At the ωB97M-V//ωB97X-D3(BJ) level, gaseous SiPhF3 (name: trifluoro(phenyl)silane) (remark: not checked against measurements; the ion is at best metastable) shows an anion vertical detachment energy of 0.25 eV.
According to r²SCAN-D4//ωB97X-D3(BJ), gaseous AsI2 (name: arsenic diiodide) (remark: not checked against measurements; a ground state's spin is unsure; probably a little low, as the bonds to iodine come out too short) has an anion vertical detachment energy of 1.92 eV.
At the r²SCAN-D4//ωB97X-D3(BJ) level, gaseous Mo(CO)2 (name: dicarbonylmolybdenum) (remark: not checked against measurements) shows an anion vertical detachment energy of 1.46 eV.
According to CCSD(T)//ωB97X-D3(BJ), gaseous Co(NO) (name: nitrosylcobalt) (remark: not checked against measurements; not a one-electron transition, so may not be a spectrum's first strong band) has an anion vertical detachment energy of 1.62 eV.
At the r²SCAN-D4//ωB97X-D3(BJ) level, gaseous FeOF (name: fluorooxoiron) (remark: not checked against measurements) shows an anion vertical detachment energy of 2.35 eV.
According to B2GP-PLYP-D3(BJ)//ωB97X-D3(BJ), gaseous C2HF3 (name: trifluoroethylene) (remark: not checked against measurements; the ion is at best metastable) has an anion vertical detachment energy of 1.10 eV.
According to B2GP-PLYP-D3(BJ)//ωB97X-D3(BJ), gaseous CF2=CFCH=CH2 (name: 1,1,2-trifluoro-1,3-butadiene) (remark: not checked against measurements) has an anion vertical detachment energy of 1.04 eV.
According to ωB97M-V//ωB97X-D3(BJ), gaseous CuCl(PMe3) (name: chloro(trimethylphosphine)copper) (remark: not checked against measurements; the ion is at best metastable) has an anion vertical detachment energy of 0.26 eV.
At the PBE0-D3(BJ)//ωB97X-D3(BJ) level, gaseous ReH3 (name: rhenium trihydride) (remark: not checked against measurements; the ion may have a lower form) shows an anion vertical detachment energy of 1.23 eV.
According to ωB97M-V//ωB97X-D3(BJ), gaseous Pd(OAc)2 (name: bis(acetato)palladium) (remark: not checked against measurements; spin-contaminated) has an anion vertical detachment energy of 3.40 eV.
According to PBE0-D3(BJ)//ωB97X-D3(BJ), gaseous ScI (name: scandium monoiodide) (remark: not checked against measurements; probably a little low, as the bonds to iodine come out too short) has an anion vertical detachment energy of 1.21 eV.
According to B2GP-PLYP-D3(BJ)//ωB97X-D3(BJ), gaseous iPr (name: isopropyl radical) (remark: not checked against measurements; more diffuse functions might bind the anion more; the ion is at best metastable) has an anion vertical detachment energy of 0.09 eV.